At the hybrid DFT (HSE06) level, Na2Ti4O9 (sodium tetratitanate) (space group P-1, No. 2) shows a theoretical bandgap of 5.0 eV.